hydroxylated monoclinic (-111) HfO2 with surface densities of 2.3 × 10¹⁴ cm⁻² terminal OH, 2.3 × 10¹⁴ cm⁻² bridging OH and 2.3 × 10¹⁴ cm⁻² H2O, surface O atom (bonded to H and 3 Hf; donating an H bond to O; 1.5 Å below the adsorbate-free surface's top heavy atom) beside reacted HCOOH (split into CHO2 (on Hf) and H (on O)), surface coverage 0.76 nm⁻²; r2SCAN on r2SCAN+rVV10 geometries (remark: other products may be lower); ground-state Bader charge of O: -1.40 e; Bader charge on core-ionised O, counting the hole's positive charge: -0.88 e
quartz (silicon(IV) oxide) (P3_221, No. 154), selenium atom occupying an oxygen lattice site, charge 0, atom: O with 2 Si at 1.61 to 1.63 Å, 3.3 Å from the defect; DFT (r2SCAN); ground-state Bader charge of O: -1.61 e; Bader charge difference Δq of O (defective minus pristine crystal): 0.01 e
amorphous Al2O3 with 7.2 OH groups/nm², surface O atom (bonded to 2 H and Al; donating an H bond to Br; 0.1 Å below the adsorbate-free surface's top heavy atom) beside reacted HBr (split into Br (with no bond to the surface) and H (on O)), surface coverage 0.90 nm⁻²; r2SCAN on r2SCAN+rVV10 geometries (remark: one small patch, and a learned potential made the glass; the surface is metastable, as it has a lower form; other products may be lower); ground-state Bader charge of O: -1.40 e; Bader charge on core-ionised O, counting the hole's positive charge: -0.89 e
baddeleyite (zirconium oxide), interstitial fluorine next to an aluminum atom occupying a zirconium lattice site, -2 charge state, on the oxygen site with 3 zirconium neighbors between 2.05 and 2.16 Å; DFT (r2SCAN); Q_O (Bader, single atom at r = 3.7 Å from the defect centre): -1.46 e; Q_O (Bader, single atom at r = 3.8 Å from the defect centre): -1.39 e; Q_Zr (Bader, single atom at r = 3.9 Å from the defect centre): 2.65 e